Calculated properties

Calculations on Li replacing Al next to Be replacing Al in 2H-aluminum nitride (charge -1, spin 1, about C1 symmetry, nucleus: Al with 4 N at 1.87 to 1.91 Å, 4.58 Å from the atom with the most spin) with DD-PBE0 on HSE06 geometries yield an aluminum-27 nuclear quadrupole coupling eQV_zz/h of 5.39 MHz and an atomic spin population (Voronoi partitioning) of -0.003 electrons.